Simulation summary

| Compound | Symmetry | Case | Theory | Result |
|---|---|---|---|---|
| intermetallic Ti3RuZn4 | P4/mmm | - | MACE-MPA-0 (machine-learned potential) | min. optical phonon freq. at Γ (imag. as negative) 62.48 cm⁻¹ |
| RbMgAgTe2 (rubidium magnesium silver telluride) | I-4m2 | +1% strain along [001], no Poisson relaxation | DFT (PBEsol) | min. optical phonon freq. at Γ (imag. as negative) 46.64 cm⁻¹; average high-frequency dielectric constant 6.305; orientationally averaged refractive index in the long-wavelength limit 2.511 |
| intermetallic Pt3Pd | Pm-3m | at the lattice parameters of Pt3Ag | PET-OMat-S (machine-learned potential) | min. optical phonon freq. at Γ (imag. as negative) 104.2 cm⁻¹ |
| ordered Ga0.75Al0.25Sb | P-43m | external pressure of 4 GPa | DFT (PBEsol) | min. optical phonon freq. at Γ (imag. as negative) 36.54 cm⁻¹; lattice thermal conductivity (κ_xx + κ_yy + κ_zz)/3 at 300 K 24.15 W m-1 K-1; direction-averaged lattice contribution to the thermal conductivity at 300 K with every element isotopically pure 24.72 W m-1 K-1 |
| ZrCo2P2 | P-3m1 | +2% uniaxial strain along [11-20] | MACE-MPA-0 (machine-learned potential) | min. optical phonon freq. at Γ (imag. as negative) 141.4 cm⁻¹ |
| intermetallic ZnNi2Ga | Fm-3m | - | AM05 | min. optical phonon freq. at Γ (imag. as negative) 174.2 cm⁻¹ |
| A15 W | - | (001) plane strained biaxially by -0.75% | HSE06 hybrid DFT | min. optical phonon freq. at Γ (imag. as negative) 99.87 cm⁻¹ |
| Ru3IrNi2 | P3m1 | - | HSE06 hybrid DFT | min. optical phonon freq. at Γ (imag. as negative) 77.80 cm⁻¹ |
| intermetallic CoRu7 | Fm-3m | - | PET-OMat-S (machine-learned potential) | min. optical phonon freq. at Γ (imag. as negative) 94.30 cm⁻¹ |
| intermetallic CaAg5 | F-43m | - | DFT (PBEsol) | min. optical phonon freq. at Γ (imag. as negative) 45.84 cm⁻¹ |
| Cs2PbH4 (cesium lead hydride) | I4/mmm | - | PET-MAD-S 1.6+D3(BJ) (machine-learned potential) | min. optical phonon freq. at Γ (imag. as negative) -857.2 cm⁻¹ |
| ordered Ga0.25Sc0.25In0.5N | Cm | biaxially strained by +2% in the (100) plane, cell otherwise fixed | MACE-MPA-0 (machine-learned potential) | min. optical phonon freq. at Γ (imag. as negative) -43.86 cm⁻¹ |